DFT results

We ran DFT (PBE) on a (100)-oriented surface of Hg₅S₂Se₂Te in Imm2, #44 (slab thickness = 8.7 Å) and found that its ionization potential (IP) is 5.10 eV.